Task: estimate the PBE0-D3(BJ) on r²SCAN+rVV10 geometries result for one triplet O2 molecule in amorphous CaMgSi2O6 (remark: not checked against measurements; a learned potential made the glass; the search can miss sites where the gas takes an electron or reacts; in some cells a lower path may be missing, or what the saddle joins is unconfirmed, or one of the path's saddles is unconfirmed, so the barrier may be too low, or the top is approximate, as no saddle converged).
Answer: energy barrier for permeation from the gas phase to the highest saddle point on the most favourable path through the glass, median across 5 simulation cells 1.87 eV and migration barrier from the lowest-energy site to the highest saddle point on the most favorable path through the glass, median across 5 simulation cells 1.71 eV

Q: What does r²SCAN+rVV10 give for one N2 molecule in InGaZnO₄ in non-crystalline form (remark: not checked against measurements; a learned potential made the glass; in some cells the gas reacts beyond the saddle, or the gas is partly an ion, which semilocal DFT favours, or a lower path may be missing, or what the saddle joins is unconfirmed, or the barrier is only a lower bound for its path, or one of the path's saddles is unconfirmed, so the barrier may be too low)?
A: The energy barrier for permeation from the gas phase to the highest saddle point on the most favourable path through the glass, median across 5 simulation cells is 3.77 eV, the permeation barrier including zero-point energy, from the gas phase to the top of the easiest path through the glass (median over 5 cells) is 3.84 eV, the migration barrier from the lowest-energy site to the highest saddle point on the most favorable path through the glass, median across 5 simulation cells is 2.75 eV and the ZPE-corrected Ea for diffusion (energy maximum on the lowest-barrier route through the amorphous solid, relative to the deepest site, median of 5 cells) is 2.74 eV.